DFT results

[r2SCAN+rVV10] surface of dried amorphous SiO2, with exposed Si atoms under strain and 1.4 free OH per square nanometre, surface O atom (bonded to H and Si; donating an H bond to O; 0.8 Å below the adsorbate-free surface's top heavy atom) beside reacted HCOOH (split into CHO2 (on Si) and H (on O)), coverage 0.69 per nm² (remark: one small patch, and a learned potential made the glass; the surface is metastable, as it has a lower form; other products may be lower): O–H bond length = 0.97 Å, O–Si bond length = 1.61 Å, H-bond distance between its own H and the accepting O atom = 2.03 Å
[ωB97M-V/SMD//B3LYP-D4] HF-mediated Si–N bond cleavage in the SiF3-NH2 cluster model of SiN_x in water, 3 further explicit waters, etchant at 1 mol/L, associative path (remark: this method missed its lab check): Gibbs free energy of the reactant complex relative to the separated reactants at 25 °C = 28.4 kJ/mol, Gibbs free energy of the first transition state (Si-F bond formation and 2 H transfers) relative to the separated reactants at 25 °C = 32.8 kJ/mol, ΔG(INT1, adduct) at 25 °C relative to separated reactants = -3.5 kJ/mol, ΔG(IM2) relative to isolated reactants (adduct, T = 25 °C) = -54.2 kJ/mol, G(TS3, Si-O forming) − G(separated reactants) at 25 °C = -41.1 kJ/mol, Gibbs free energy of the third intermediate (adduct) relative to the separated reactants at 25 °C = -79.5 kJ/mol
[r2SCAN+rVV10 on rev-vdW-DF2 geometries] bare Cu(111) surface, ordered monolayer of the thiol C11H24OS (R-SH → RS* + ½ H2, R = 11-hydroxyundecyl) (remark: not checked against measurements; without the metal adatoms that real thiolates bind; a small difference, which magnifies errors): differential reaction energy per molecule from 3.64 to 4.55 molecules/nm² (negative = favorable) = -1.8 eV, differential reaction energy per molecule from 4.55 to 5.21 molecules/nm² (negative = favorable) = -2.9 eV
[optB86b-vdW] a 5-layer stack of MoS2 in AbA CaC AcA BaB AbA stacking, sites lettered from the bottom, anions in capitals (remark: not checked against measurements): E_VBM − E_vac (top side) = -5.460 eV, EC − E_vac,top = -4.498 eV
[transition-state theory on r2SCAN+rVV10] otherwise Br-covered Si(001)-2×1, reaction GeH4(g) → GeH3* + H* (dissociative adsorption) at the two atoms of one dimer (bare Si and bare Si), 2.36 nm² cell (remark: this method missed its lab check on barriers): log10 k_ads→TS (k in s⁻¹) at 1000 °C = 11.5
[r2SCAN+rVV10] slab model of the orthorhombic Pca21 Hf0.5Zr0.5O2 (001) surface (free-standing, 12 cation layers), polar axis c, Hf and Zr in alternate planes, with 2 H2O taken up on each face and 1 × (H⁺ taken off on the positive face and H⁺ added on the negative face) per 26 Å² cell (remark: not checked against measurements): polar displacement in the middle of the film as a fraction of the bulk value, along the bulk displacement direction = 108 %, magnitude of the in-plane relative cation–anion displacement in the middle of the slab = 0.002 Å, polar cation shift u⊥ w.r.t. anions (film center, toward the + face) = 0.313 Å
[optB88-vdW//rev-vdW-DF2] atomic Cl adsorbed on Mo(110) precovered with 5.3 Cl per nm², 1.12 nm² cell (remark: the same calculation in rev-vdW-DF2 missed its lab check on clean surfaces; the layer rearranges into a higher form than its reference, and a lower one may exist): adsorption energy, with more negative values meaning stronger binding = -3.84 eV, change in adsorption energy relative to the clean surface (positive = weaker binding) = 0.53 eV
[HSE06 hybrid DFT] cubic Sc2O3, Cl replacing O neighboring an O vacancy (Cl_O–V_O), in the lowest form on its migration path (remark: a rival form or path lies close; not checked against measurements): relaxation volume at charge +3, Fermi level at the top of the valence band = 13.5 Å³, charge-state +3 relaxation volume, Fermi level pinned to the conduction band edge = 17.4 Å³
[r2SCAN+rVV10] a 4-atom Pt cluster on bare GaN(10-10), lowest heaped or upright form: shortest Pt-Pt internuclear distance in the cluster = 2.49 Å, shortest interatomic distance to N in the surface = 2.11 Å, net Bader charge of the cluster = -0.25 e, net spin magnetization of the cluster by Hirshfeld partitioning = 1.9 μ_B, cluster/support interaction energy with the isolated cluster kept at its adsorbed geometry (positive for attraction) = 8.30 eV
[rev-vdW-DF2//r2SCAN+rVV10] clean TiN(100), reaction Ru(EtCp)2 → C14H17Ru* + H* (by C-H scission, on the surface's metal atoms; Ru(EtCp)2 = bis(ethylcyclopentadienyl)ruthenium) at a full inhibitor layer of ethanol (bound by EtOH → C2H5O* + ½ H2; 6.7 per nm²), 1.78 nm² cell (remark: not checked against measurements; other bonds change too): reaction energy from the separated reactants to the adsorbed products = 2.02 eV
[HSE06 on r2SCAN+rVV10 geometries] tetragonal P42/nmc Hf0.5Zr0.5O2 with Al substituting 6.25% of the cation sites and charge-compensating vacancies on 1.56% of the O sites, clamped to the polar phase's (111) plane at 0% biaxial strain, in its own lowest orientation, one quasi-random Hf15Zr15Al2O63 cell (remark: not checked against measurements; the tetragonal cell is distorted, and is tetragonal only on average): theoretical band gap Eg (counting any defect levels) = 5.69 eV
[ωB97X-D3(BJ)] gaseous AsCl2(NEtMe)⁻, doublet, anion of: dichloro(ethylmethylamino)arsine: ZPVE = 3.065 eV
[HSE06 on r2SCAN geometries] amorphous In-Ga-Zn-O (In:Ga:Zn = 3:1:1), O atom (bonded to 3 In; 3.05 Å from the defect) at interstitial H (charge -1; as H on metal; nearest metals In at 1.9 Å, In at 2.0 Å, In at 2.7 Å, Zn at 2.9 Å and In at 3.2 Å) (remark: such values missed their lab check; a learned potential made the glass; usually not the lowest form at this charge; includes a lasting rearrangement of the glass): ¹⁷O quadrupolar coupling constant C_Q = 5.79 MHz
[rev-vdW-DF2//PBE0-D3(BJ)] gas-phase reaction AlH2(EtCp) → AlH(EtCp) + H (remark: not checked against measurements): molar reaction enthalpy at 298 K = 325.5 kJ/mol
[r2SCAN meta-GGA] polar orthorhombic (Pca21) HfO2 with Ba on 3.12% of the cation sites and compensating vacancies on 1.56% of the O sites, (001) film at -3% biaxial strain, one quasi-random Hf31BaO63 cell, single domain, axis 1 the long one and 3 along the polarization as counted from fluorite (remark: not checked against measurements): elastic constant C11 = 469 GPa, elastic constant C22 = 385 GPa, elastic constant C33 = 421 GPa, elastic constant C23 = 153 GPa, elastic constant C13 = 144 GPa, elastic constant C12 = 205 GPa
[PBE0-D3(BJ)//ωB97X-D3(BJ)] gaseous RuMe, name: methylruthenium (remark: not checked against measurements): vertical ionization potential = 7.50 eV, EA_v = 0.63 eV, AEA = 0.64 eV, vertical detachment energy (VDE) of the anion = 0.63 eV